[r²SCAN+DMFT at 600 K with no U on the anions and a fixed double counting, paramagnetic, from the conductivity under 0.5 eV] Sc2TiN3 (#164), double counting: fixed, bands: r2scan, kelvin: 600, wavelength: 633: plasma energy of the conductivity under 0.5 eV by DMFT = 4.07 eV